compound & space group & functional & result \\
\hline
C16H40As2N2Se6 & P-1 & r2SCAN+rVV10 & quadrupole coupling size (N) 0.088 MHz; highest NQR line (N) 0.086 MHz \\
Cs2IrBr2F4 & I4/mmm & r2SCAN+rVV10 & quadrupole coupling size (Br) 342 MHz; highest NQR line (Br) 171 MHz; field gradient Vzz (F) 15.8 ×10²¹ V/m²; field gradient's asymmetry (F) 0.54 \\